DFT results

## monoclinic ZrO2 [P21/c], vanadium (V, which isn't a vacancy) on Zr's site, charge +2, spin 1/2, about C1 symmetry, nucleus: Zr with 7 O at 2.03 to 2.23 Å, 2.22 Å from the atom with the most spin
PBEsol on HSE06 geometries results
remark: hardly checked against measurements for such a metal; a lower, rearranged state exists; the isotropic part lacks core polarization
⁹¹Zr dipolar hyperfine term T (A∥ = a_iso + 2T): -0.40 MHz

## ordered Hf0.5Zr0.5O2 [Pc], complex of substitutional Si on the Hf site and substitutional Sr on the Hf site (Si_Hf–Sr_Hf), polar orthorhombic phase, Hf and Zr in alternate (001) planes, charge -1, spin 1/2, about C1 symmetry, nucleus: Zr with 7 O at 2.06 to 2.34 Å, 2.15 Å from the atom with the most spin
r2SCAN on HSE06 geometries results
remark: this charge is never the stable one; the isotropic part lacks core polarization; in a test radical the isotropic part was over 25% off the all-electron value
⁹¹Zr dipolar hyperfine term T (A∥ = a_iso + 2T): -2.94 MHz

## baddeleyite-type hafnia, complex of substitutional Ta on the Hf site and substitutional Zr on the Hf site (Ta_Hf–Zr_Hf), charge 0, spin 1/2, about C1 symmetry, nucleus: Zr with 7 O at 2.04 to 2.28 Å, part of the defect, 3.4 Å from the atom with the most spin
PBEsol on HSE06 geometries results
remark: hardly checked against measurements for such a metal; the isotropic part lacks core polarization
⁹¹Zr dipolar hyperfine term T (A∥ = a_iso + 2T): 1.77 MHz

## zirconium silicate [I41/amd], complex of substitutional N on the O site and a missing O atom (N_O–v_O), charge +2, spin 1/2, about Cs symmetry, nucleus: Zr with 6 O at 2.05 to 2.33 Å and 1 N at 2.23 Å, 2.23 Å from the atom with the most spin
r2SCAN on HSE06 geometries results
remark: the isotropic part lacks core polarization; in a test radical the isotropic part was over 25% off the all-electron value
⁹¹Zr dipolar hyperfine term T (A∥ = a_iso + 2T): 1.25 MHz

## α-aluminum oxide, complex of substitutional Zn on the Al site and substitutional Zr on the Al site (Zn_Al–Zr_Al), charge -1, spin 1/2, about C1 symmetry, nucleus: Zr with 6 O at 1.96 to 2.23 Å, part of the defect and with the most spin
HSE06 hybrid DFT results
remark: hardly checked against measurements for such a metal; the orbital term is left out, and may be large; the isotropic part lacks core polarization
⁹¹Zr dipolar hyperfine term T (A∥ = a_iso + 2T): 26.9 MHz